DFT results

| Crystal | Case | Theory | Remark | Result |
|---|---|---|---|---|
| surface-hydroxylated m-ZrO₂(1̄11) (4.5 OH_br/nm²) | C atom (bonded to 3 H and In, and to Zr of the surface) of intact adsorbed InMe3, coverage 0.75 per nm² | PBEsol ΔSCF on r2SCAN+rVV10 geometries | its lab check passed, but had no case like this; a bond of the surface opens | core-level C 1s binding energy (from the vacuum level of the adsorbate-free surface, calibrated to one measured line) 288.18 eV |
| Ru(0001), with a quarter layer of O in hcp hollows (2×2) | C atom (in a molecule with no bond to the surface; bonded to 3 H and C) of intact adsorbed SiMe3(OEt), coverage 0.99 per nm² | r2SCAN ΔSCF on r2SCAN+rVV10 geometries | its lab check passed, but had no case like this | core-level C 1s binding energy (from the Fermi level, calibrated to one measured line) 284.40 eV |